We ran r2SCAN on orthorhombic Sc₂IrCrO₈ (space group Cmmm) and found that its energy of formation is -2.3 eV per atom.
When tetragonal Ru₃GeSi₂ (space group P4/mmm) is calculated with OFR2, the density of states within about 0.4 eV of the Fermi level is 0.171 states/eV per atom.
We ran HSE06 on the (110) surface of Rb3O4F (space group I4/mmm) (11.4 Å film) (remark: doubtful: it includes the strain energy of another functional's geometry) and found that its surface energy is -0.1 J/m².
We ran HISS on tetragonal PrCo₂B₂ (space group I4/mmm) and found that its density of states within about 0.2 eV of the Fermi level is 0.209 states/eV per atom, its spin polarisation near the Fermi level is 13.40 % and its largest spin moment on one atom is 1.985 μB.
We ran LDA on monoclinic Hf₃Zr₃P₂As₂ (space group Cm) (remark: doubtful: it includes the strain energy of another functional's geometry) and found that its energy of mixing from Hf3PAs and Zr3PAs in the Cmcm structure is -0.393 meV/atom.
We ran LDA on orthorhombic Ag₂GeS₂Se (space group Cmc2₁) (remark: doubtful: it includes the strain energy of another functional's geometry) and found that its energy of formation is -0.2 eV per atom.
We ran PBEsol on tetragonal Mn₂FeB₂ (space group P4/mbm) and found that its elastic constant C13 is 206.7 GPa, its elastic constant C33 is 366.9 GPa, its elastic constant C44 is 232.9 GPa, its largest spin moment on one atom is 1.533 μB, its Poisson's ratio (Hill average) is 0.237 and its longitudinal speed of sound in a polycrystal is 8.242 km/s.
We ran r²SCAN+D4 on a neutral K vacancy in KLaSiSe4 (space group P21) (28-atom cell, from the pure elements) and found that its defect formation energy is 4.0 eV.
When a Mn atom occupying a Ni lattice site in rhombohedral La₂CoNiO₆ (space group R-3) (1-in-4 replacement) is calculated with r2SCAN, the lattice constant a is 5.477 Å, the lattice constant c is 13.12 Å, the mean distance from the doped site to its 6 nearest neighbours is 1.919 Å and the change in volume per atom is 0.151 %.
We ran PBEsol+D3 on a neutral missing Ga atom in rhombohedral LaGaO₃ (space group R-3c) (supercell of 30 atoms) and found that its net spin moment of the cell is 3 μB and its largest spin moment on one atom is 0.402 μB.
We ran PET-OMat-S (machine-learned potential) on a Be atom occupying a Cd lattice site in zincblende CdS (1-in-16 replacement) and found that its substitution energy is -0.4 eV.
When monoclinic Mg₂VI₆ (space group C2/m) is calculated with HSE06+D3(BJ) (remark: doubtful: it includes the strain energy of another functional's geometry), the energy of formation is -1.5 eV per atom.
We ran GW (G0W0 from PBEsol) on rhombohedral Cu₄C₄N₄SeS₃ (space group R3m) and found that its calculated band gap is 3.0 eV.
We ran PET-OMat-S (machine-learned potential) on rhombohedral NaLi₂Rh₃S₆ (space group R-3) and found that its energy of formation is -0.8 eV per atom.
When a two-dimensional crystal of rhombohedral SiP (space group R3m) (1L nanosheet) is calculated with LDA, the hole mass (harmonic mean over directions) is 2.935 m_e.
When a neutral missing O atom (site 1 of 3) in monoclinic KVS₂O₈ (space group C2/m) (supercell of 36 atoms) is calculated with HSE06 (remark: doubtful), the calculated widest gap near the Fermi level is 2.803 eV.